Calculated properties

1. B20 PtAl [P213]: PBEsol+SOC DOS within ~0.2 eV of EF 0.209 states/eV per atom
2. V6MoRh [Cmmm, No. 65]: HSE06 formation energy per atom -0.27 eV per atom
3. TiIrGeSi [P4mm]: SG4 cell volume per atom 14.2 Å^3/atom
4. ordered PbSe0.25Te0.75 [P4/mmm, No. 123]: MS2 (remark: doubtful: it includes the strain energy of another functional's geometry) formation energy per atom -0.39 eV per atom
5. RbLaSSe [R3m, No. 160]: PET-OMat-S (machine-learned potential) formation energy per atom -1.86 eV per atom
6. LaAuSb [P3m1]: PET-MAD-S 1.6 (machine-learned potential) C44 31.20 GPa, Poisson's ratio (Hill) 0.309, longitudinal acoustic velocity (polycrystalline average) 3.176 km s⁻¹, isotropic aggregate VS 1.670 km s⁻¹, θD^el 184.5 K
7. TaCu5Al4 [P4/mmm]: HSEsol cell volume per atom 13.2 Å^3/atom
8. SrLa2PbO6 [R-3]: SevenNet-l3i5 (machine-learned potential) GH 37.61 GPa, VRH-averaged elastic modulus E 96.01 GPa, C11 163.5 GPa, C12 71.98 GPa, C13 26.41 GPa, C33 102.0 GPa